{"compound": "indium chromium chloride (In3Cr2Cl9)", "space_group": "P63/mmc", "method": "r²SCAN+U+rVV10", "remark": "has imaginary modes; without LO-TO splitting", "highest zone-center phonon [cm-1]": 375}